DFT results

Compound & Symmetry & Functional & Remark & ΔE_mix vs. C2/c CaMg₅InGa and C2/c CaMg₅AlIn [meV/atom] \\
\hline
ordered CaMg₅Al₀.₅InGa₀.₅ & #5 & hybrid DFT (HSE06) & doubtful: the cell and its end members may not have kept one structure & 1.313 \\